Task: estimate the r2SCAN+rVV10 result for a neutral vacancy on the Zn sublattice in TaRhCoZn in #216 (32-atom host supercell).
Answer: DOS within ~0.4 eV of E$_F$ 0.390 states/eV per atom, electron spin polarization in an energy window around E$_F$ 68.79 %, total spin magnetic moment of the cell 6.211 Bohr magnetons and max. atomic spin moment m$_s$ 1.175 Bohr magnetons

Q: What does r2SCAN+rVV10 give for CaTlSCl in #160?
A: The lowest zone-centre optic mode frequency (negative when imaginary) is 62.05 1/cm.

Q: What does GGA-PBEsol give for the (110) face of HfTiMoNi in #216 (6.6 Å slab)?
A: The E$_{vac}$ − E$_F$ is 4.4 eV.

Q: What does DFT-LDA give for a neutral Se-on-Cd antisite defect (site 1 of 2) in Cd$_3$SnSe$_4$ in #123 (supercell size: 32 atoms, reference: pure elements) (remark: doubtful: it includes the strain energy of another functional's geometry)?
A: The E$_f$ is 1.6 eV.

Task: estimate the r2SCAN+rVV10 result for the (110) face of FeNi$_5$ in #123 (5.2 Å slab).
Answer: E$_{vac}$ − E$_F$ 4.9 eV

Task: estimate the HSE result for the neutral Ca self-interstitial in Ca$_2$TiRh$_4$As$_3$ in #115 (30-atom host supercell).
Answer: DOS within ~0.4 eV of E$_F$ 0.363 states/eV per atom

Task: estimate the AM05 result for the (11$\bar{2}$0) face of WMo$_3$Ru$_4$ in #187 (6.9 Å slab) (remark: doubtful).
Answer: DOS within ~0.2 eV of E$_F$ 1.171 states/eV per atom

Q: What does HSE give for the (110) surface of Ta2Ru3IrAl2 in P4mm (6.5 Å film)?
A: The computed bandgap is 0.0 eV.

Q: What does r²SCAN give for Hg substituting for Ga in LaRh3Ga2 in P6/mmm (16.7% Hg)?
A: The DOS within ~0.4 eV of E$_F$ is 0.499 states/eV per atom.

Task: estimate the r2SCAN+D3(BJ) result for Zn$_2$HgS$_3$ in #1.
Answer: bulk modulus B$_0$ 70 GPa

Q: What does MS0 give for Sc substituting for Al (4-fold site) in Mg2InAl3O8 in C2/m (1 in 6) (remark: doubtful: it includes the strain energy of another functional's geometry)?
A: The ΔE$_{sub}$ is -0.8 eV.

Q: What does DFT-LDA give for CrIr$_4$ in #87?
A: The DOS within ~0.2 eV of E$_F$ is 0.955 states/eV per atom.

Task: estimate the GGA-PBEsol result for CsRbNbVN$_4$ in #216 (remark: doubtful).
Answer: m$_h$* (harmonic average over directions) 0.363 m_0

Q: What does PET-MAD-S 1.6+D3(BJ) (machine-learned potential) give for a neutral vacancy on the Zr sublattice in Pb$_3$Zr$_2$TiO$_9$ in #38 (supercell size: 30 atoms, reference: pure elements)?
A: The E$_f$ is 14.6 eV.

Q: What does GGA-PBEsol give for a Mg atom occupying a Ca lattice site (site 1 of 2) in Ca$_2$Al$_3$Si$_4$ in #4 (1/8 substitution)?
A: The ΔE$_{sub}$ is 1.3 eV.

Q: What does r2SCAN-L give for a Cu atom occupying a Ni lattice site in NiAl$_7$ in #225 (1/4 substitution)?
A: The DOS within ~0.4 eV of E$_F$ is 0.394 states/eV per atom.